Calculated properties

## Mg₂YSi₂ [No. 12]
GGA-PBEsol results
mean Mg-site bond distance (CN = 8): 2.806 Å